According to r2SCAN meta-GGA, TlLaSTe (space group No. 160) (fixed KLaSTe cell) has a ⟨dNN⟩ of 3.096 Å and an average Tl-site bond length (6 nearest neighbors) of 3.433 Å. At the r2SCAN meta-GGA level, CsAlSeS (space group No. 40) shows a D_calc of 3.080 g/cc, a ⟨dNN⟩ of 2.630 Å, a cell parameter a of 5.950 Å, a lattice constant b of 12.79 Å, a length of lattice vector c of 7.674 Å and a S–neighbour distance averaged over the 2 closest atoms of 2.256 Å. According to r2SCAN meta-GGA, Y6InBiC2 (space group Fm-3m) has a formation energy from the elements of -0.76 eV per atom. At the DFT (PBEsol) level, Ga2PAs (space group P21/m) shows a Voigt–Reuss–Hill shear modulus of 46.27 GPa, a Young's modulus (Voigt–Reuss–Hill average) of 114.1 GPa, a Poisson's ratio (Voigt–Reuss–Hill average) of 0.233, an empirically estimated Vickers hardness of 6.987 GPa and a longitudinal sound velocity vl (polycrystalline) of 5.301 km s⁻¹. At the WC level, Ta3ZrW2 (space group No. 123) shows a D(E) averaged from about 0.2 eV below to about 0.2 eV above EF of 0.979 states/eV per atom. At the r2SCAN meta-GGA level, CrSn4 (space group No. 229) shows a D_calc of 6.829 g/cc, a ⟨dNN⟩ of 2.750 Å, a cell parameter a of 6.351 Å and an average Sn-site bond length (2 nearest neighbors) of 2.750 Å. At the HSEsol level, CrB-type VB (space group Cmcm) shows a D(E) averaged from about 0.2 eV below to about 0.2 eV above EF of 0.223 states/eV per atom and a Fermi velocity averaged over the Fermi surface of 4.857 10⁵ m/s. According to r2SCAN meta-GGA, Na2LaBiTe3S (space group No. 6) has a Te–neighbour distance averaged over the 6 closest atoms of 3.230 Å and a S–neighbour distance averaged over the 6 closest atoms of 3.033 Å.